crystal & symmetry & case & method & remark & result & expt. \\
\hline
La$_{5}$Sm$_{3}$O$_{12}$(01$\bar{1}$1) slab & P3m1, No. 156 & - & DFT-r2SCAN & - & surface energy per unit area 1.0 J/m^2 & - \\
Nb11N14 & R3 & - & DFT-r2SCAN & - & calculated band gap E$_{g}$ 0.0 eV & - \\
orthorhombic NdGaO$_{3}$ & - & - & DFT-r2SCAN & - & B$_{0}$ 187 GPa & bulk modulus 177 GPa (GdFeO3-type perovskite, isothermal, from high-pressure compression) \\
2H-CuAlO$_{2}$(10$\bar{1}$0) slab & - & - & DFT-r2SCAN & - & ionization energy 4.8 eV & - \\
ZrVB$_{4}$(211) slab & Pbam, No. 55 & - & DFT-r2SCAN & - & work function 4.4 eV & - \\
MgAl$_{2}$Te$_{4}$ & Pna2$_{1}$, No. 33 & start: r²SCAN & G₀W₀@r2SCAN & - & lowest direct E$_{g}$^QP (G0W0 from r2SCAN) 3.07 eV; energy difference between the lowest direct and fundamental quasiparticle gaps (G₀W₀, r²SCAN starting point) 0.00 eV & - \\
Ho2ScHfRe4Os4 & P3m1 & (11-20) surface & DFT-r2SCAN & - & work function 4.1 eV & - \\
Ba$_{8}$Si$_{2}$Te$_{7}$ & P2/c, No. 13 & - & DFT-HSE06 & - & calculated E$_{g}$^dir 1.47 eV; calculated fundamental gap including spin–orbit effects 1.46 eV & - \\
YNi4In & F-43m & (100) surface & DFT-r2SCAN & on (100), N next to Y, H to Ni and Y & r2SCAN NH$_{3}$* dissociation barrier 0.75 eV; NH$_{3}$ dissociation TS energy (r2SCAN) -0.29 eV; adsorption energy ΔE$_{ads}$ of NH$_{3}$ dissociated into neighboring fragments, calculated with r2SCAN -1.04 eV & - \\
SrSmSbS$_{4}$ & Pnma, No. 62 & - & r2SCAN+rVV10 & - & cell volume per atom 24 Å^3/atom & - \\
NaMg$_{8}$Hg$_{22}$RuSe$_{32}$ & Cmm2, No. 35 & - & r2SCAN+rVV10 & the magnetic order is undecided & site magnetic moment (max.) 0.56 Bohr magnetons; magnetisation μ$_{0M}$ 0.01 T; ferromagnetic stabilization energy relative to the lowest competing magnetic order 3 meV per magnetic atom & - \\
Sc$_{4}$SnSe$_{3}$ & I4/mmm, No. 139 & - & r2SCAN+rVV10 & - & B$_{0}$ 82 GPa & - \\
Zr$_{24}$Sn$_{7}$RuO$_{64}$ & P$\bar{4}$3m, No. 215 & - & DFT-r2SCAN & - & total magnetic moment per atom 0.0 μ_B/atom & - \\
NdYMg$_{6}$ & P$\bar{4}$3m, No. 215 & - & BEEF-vdW & - & formation energy per atom 0.0 eV/atom & - \\
FeCo$_{2}$B & Pnma, No. 62 & - & DFT-r2SCAN & - & site magnetic moment (max.) 2.79 Bohr magnetons; magnetisation μ$_{0M}$ 1.70 T; absolute value of the spin polarization at E$_{F}$ 55 % & - \\
KCuHfS$_{3}$ & Cmcm, No. 63 & - & DD-r2SCANH with spin-orbit coupling & - & bandgap difference (lowest direct − fundamental, DD-r2SCANH) 0.03 eV & - \\